monoclinic Au4O3S3 [C2], (1 0 0) surface, 12.9 Å film; LDA; calculated band gap: 0.2 eV
tetragonal CoNiAl2 [P4/mmm], (1 1 0) surface, 8.2 Å film; PBE; mean distance to the nearest neighbour: 2.443 Å; distance between the film's outermost nuclei: 6.311 Å; shortest distance between two atoms: 2.396 Å
tetragonal ScTaRuFe [P4mm]; PBEsol; density of states within about 0.2 eV of the Fermi level: 0.365 states/eV per atom; largest spin moment on one atom: 0.149 μB
tetragonal Mg3Cu2As2Te [P4/mmm]; PBE; density of states within about 0.4 eV of the Fermi level: 0.316 states/eV per atom